{"compound": "bare W(110)", "system": "surface W atom (bonded to 10 W, and to Si of the adsorbate; level with the adsorbate-free surface's top heavy atom) beside the adsorbed product of the step SiH3* → SiH2* + H* (earlier: SiH4 dissociates at its bond to H), coverage 0.88 per nm²", "method": "r2SCAN ΔSCF on r2SCAN+rVV10 geometries", "remark": "its lab check passed, but had no case like this; the product may have lower forms", "core-level W 4f7/2 binding energy (from the Fermi level, calibrated to one measured line) [eV]": 31.23, "core-level W 4f7/2 binding-energy shift (relative to the substrate's own line) [eV]": -0.16, "initial-state part of the W 4f7/2 shift (relative to the substrate's own line) [eV]": 0.02, "final-state (screening) part of the W 4f7/2 shift (relative to the substrate's own line) [eV]": -0.18}